Within MACE-MPA-0 (machine-learned potential), Na₃PS₂Se₂ [Cc, no. 9] (Cc-ordered) (remark: doubtful: the cells may differ in a second way, such as a distortion that only some of them made, so their differences needn't come from the stated change) is found to have a ΔE relative to the Fmm2 configuration of -5.112 meV atom⁻¹.
Within PBEsol+D3(BJ), As₄SeO [Pc, no. 7] (pressure: 3 GPa) is found to have an electronic DOS in a window of about ±0.4 eV centered on the Fermi energy of 0.319 states/eV per atom.
Within DFT (PBE), MgInCH [P4/mmm, no. 123] (remark: without LO-TO splitting) is found to have an ω_max(Γ) of 871 cm^-1.
Within PBE+U, KGdAsP [P212121] is found to have a heat of formation of -0.8 eV/atom.
Ru₃Pt [Pmm2, no. 25] was studied in DFT (PBEsol), where its volume per atom equals 14 Å³/atom.
Ba3B2As4 [P212121] (+2% biaxial strain in the (010) plane, other dimensions held) was studied in DFT (PBE), where its mh* (harmonic average over directions) equals 1.526 mₑ.
Within DFT (PBEsol), ordered Na₀.₅Li₀.₅BBr₄ [Amm2, no. 38] is found to have a mass density of 3.031 g cm⁻³, a ⟨dNN⟩ of 2.141 Å, a lattice constant a of 10.93 Å, a lattice constant b of 10.31 Å, a lattice parameter c of 6.715 Å and an average distance from the Br site to the atoms in its nearest-neighbour shell of 2.025 Å.
In₄Al₃P₃As₄ [R3m, no. 160] was studied in DFT (PBEsol), where its CBM effective mass equals 0.06 mₑ.